Simulation summary

Within DFT (r2SCAN), a near-interface Si dangling bond with three O neighbours in SiO2 on the polar 4H-SiC surfaces (4.6 Å into the amorphous SiO2 from interface 1, the Si face, (0001), of 4H-SiC against SiO2, total charge 0, reaction: Si• + HF → Si-F + H) (remark: one path at one site in one model; the released atom ends up bonded, not free; an end point may not be fully relaxed; the reactants have a lower arrangement; not checked against measurements) is found to have an EIS − E(DB⁰) − E(HF, gas) of -0.22 eV.